DFT results

Calculations on Y3Se2 in R-3m, #166 (lattice parameters set to In3Se2 values) with r²SCAN yield an average distance from each atom to its closest neighbor of 2.870 angstrom and an average distance from the Y site to its 6 nearest neighbors of 3.125 angstrom.
With r²SCAN, we obtain for HfZn3Ga3 in R-3m, #166 ((0001) plane strained biaxially by -1.5%, remaining dimensions unchanged) an average distance from each atom to its closest neighbor of 2.710 angstrom, a shortest Hf–X distance (X in the first shell) of 2.710 angstrom and a longest Hf bond length in the first coordination shell of 2.834 angstrom.
With r²SCAN, we obtain for Mo2GaC MAX phase (uniaxial ε_[0001] = -2.4%, ε⊥ = 0) an average distance from each atom to its closest neighbor of 2.256 angstrom, a shortest Ga–X distance (X in the first shell) of 2.702 angstrom and a longest Ga bond length in the first coordination shell of 3.063 angstrom.
Calculations on Ruddlesden-Popper Sr2FeO4 (moments alternating up-down-up-down) with GGA-PBEsol yield an average distance from each atom to its closest neighbor of 2.071 angstrom.
With GGA-PBEsol, we obtain for FeCoNi4 in C2/m, #12 (lattice parameters set to FePdNi4 values) an average distance from each atom to its closest neighbor of 2.504 angstrom and an average distance from the Co site to its 12 nearest neighbors of 2.513 angstrom.
Calculations on Ba2BiTaO6 in C2/m (+2% uniaxial strain along [100], other dimensions held) with GGA-PBEsol yield an average distance from each atom to its closest neighbor of 2.170 angstrom, a shortest O–X distance (X in the first shell) of 2.000 angstrom and a longest O bond length in the first coordination shell of 2.009 angstrom.
Calculations on UIrGa5 in P4/mmm, #123 (uniaxial ε_[100] = +1.5%, ε⊥ = 0) with r²SCAN yield an average distance from each atom to its closest neighbor of 2.662 angstrom, a shortest U–X distance (X in the first shell) of 2.933 angstrom and a longest U bond length in the first coordination shell of 3.338 angstrom.
Calculations on 2H-ScCuO2 in P6_3/mmc, #194 (sheared by +1.2% between the [1-100] and [11-20] axes) with HSE yield an average distance from each atom to its closest neighbor of 1.906 angstrom, a shortest Cu–X distance (X in the first shell) of 1.837 angstrom and a longest Cu bond length in the first coordination shell of 1.837 angstrom.
Calculations on Ti2GeN in P63/mmc (+2.25% shear strain between [0001] and [1-100]) with r²SCAN yield an average distance from each atom to its closest neighbor of 2.231 angstrom, a shortest Ge–X distance (X in the first shell) of 2.670 angstrom and a longest Ge bond length in the first coordination shell of 3.029 angstrom.
Calculations on Ba2FeO5 in I4mm, #107 (uud spin arrangement) with GGA-PBEsol yield an average distance from each atom to its closest neighbor of 1.981 angstrom.
With r²SCAN, we obtain for PbZnSTe in I-4m2, #119 (lattice parameters set to PbCdSTe values) an average distance from each atom to its closest neighbor of 2.736 angstrom and an average distance from the Zn site to its 6 nearest neighbors of 2.930 angstrom.
With r²SCAN, we obtain for tetragonal yttrium dicarbide in I4/mmm, #139 (sheared by +3.6% between the [100] and [001] axes) an average distance from each atom to its closest neighbor of 1.677 angstrom, a shortest Y–X distance (X in the first shell) of 2.447 angstrom and a longest Y bond length in the first coordination shell of 2.700 angstrom.
With HSE, we obtain for Li2TlGaSe4 in I-42m, #121 (sheared by +4.5% between the [001] and [110] axes) an average distance from each atom to its closest neighbor of 2.471 angstrom, a shortest Ga–X distance (X in the first shell) of 2.411 angstrom and a longest Ga bond length in the first coordination shell of 2.429 angstrom.
With HSE06+D3, we obtain for ordered AlSeBr0.25Cl0.25I0.5 in P1, #1 (lattice parameters set to Al4Te4BrClI2 values) an average distance from each atom to its closest neighbor of 2.350 angstrom and an average distance from the Se site to its 3 nearest neighbors of 2.468 angstrom.
Calculations on AgAlSnS4 in C2, #5 (lattice parameters set to AgAlGeS4 values) with HSE yield an average distance from each atom to its closest neighbor of 2.293 angstrom and an average distance from the Sn site to its 4 nearest neighbors of 2.399 angstrom.
Calculations on W2Fe3Si in P6_3/mmc, #194 (120° magnetically ordered state) with GGA-PBEsol yield an average distance from each atom to its closest neighbor of 2.442 angstrom.
Calculations on Be2AsN3 in Cmc2_1, #36 (lattice parameters set to Be2PN3 values) with HSE yield an average distance from each atom to its closest neighbor of 1.689 angstrom and an average distance from the As site to its 4 nearest neighbors of 1.761 angstrom.
With GGA-PBEsol, we obtain for Ti2CoPt2CuAl2 in P-4m2 (+3% shear strain between [001] and [100]) (remark: not the ground state) an average distance from each atom to its closest neighbor of 2.575 angstrom, a shortest Pt–X distance (X in the first shell) of 2.586 angstrom and a longest Pt bond length in the first coordination shell of 2.666 angstrom.
With HSE06+D3, we obtain for γ-indium monoselenide (uniaxial ε_[1-100] = +2%, ε⊥ = 0) an average distance from each atom to its closest neighbor of 2.647 angstrom, a shortest Se–X distance (X in the first shell) of 2.647 angstrom and a longest Se bond length in the first coordination shell of 2.657 angstrom.
Calculations on In3S4 in Fd-3m, #227 (uniaxial ε_[001] = +1%, ε⊥ = 0) with r²SCAN yield an average distance from each atom to its closest neighbor of 2.598 angstrom, a shortest In–X distance (X in the first shell) of 2.567 angstrom and a longest In bond length in the first coordination shell of 2.688 angstrom.
With GGA-PBEsol, we obtain for LaPd in Pnma (on the lattice of PuPd) an average distance from each atom to its closest neighbor of 2.863 angstrom and an average distance from the La site to its 7 nearest neighbors of 2.966 angstrom.
Calculations on alpha-tungsten monoboride (uniaxial ε_[100] = +4.5%, ε⊥ = 0) with r²SCAN yield an average distance from each atom to its closest neighbor of 2.138 angstrom, a shortest W–X distance (X in the first shell) of 2.346 angstrom and a longest W bond length in the first coordination shell of 2.485 angstrom.
Calculations on SrHgAs in P-6m2, #187 (lattice parameters set to SrAuAs values) with r²SCAN yield an average distance from each atom to its closest neighbor of 2.838 angstrom and an average distance from the Hg site to its 3 nearest neighbors of 2.570 angstrom.
Calculations on LTO lanthanum cuprate ((001) plane strained biaxially by +3%, remaining dimensions unchanged) with r²SCAN yield an average distance from each atom to its closest neighbor of 2.185 angstrom, a shortest La–X distance (X in the first shell) of 2.369 angstrom and a longest La bond length in the first coordination shell of 2.825 angstrom.